Computed values

crystal; symmetry; theory; 450 nm reflectance [%]; 550 nm reflectance [%]; 633 nm reflectance [%]; 650 nm reflectance [%]
Ni4Sb2Y; P42/mnm, No. 136; r²SCAN; 42; 49; 51; 52
AlCuLaZn2; Imm2, No. 44; r²SCAN; 58; 54; 51; 51